DFT results

Within r2SCAN ΔSCF on r2SCAN+rVV10 geometries, a surface Cu atom (bonded to O, and to O of the adsorbate; 0.6 Å below the adsorbate-free surface's top heavy atom) beside intact adsorbed iPrOH on bare Cu2O(111) (coverage 0.81 per nm²) (remark: its lab check passed, but had no case like this; another termination may be more stable; the surface is metastable, as it has a lower form; includes a rearrangement of the slab; less sure for a transition metal in a compound) is found to have a core-level Cu 2p3/2 binding-energy shift (relative to the substrate's own line) of 0.30 eV, an initial-state part of the Cu 2p3/2 shift (relative to the substrate's own line) of -0.21 eV and a final-state (screening) part of the Cu 2p3/2 shift (relative to the substrate's own line) of 0.51 eV.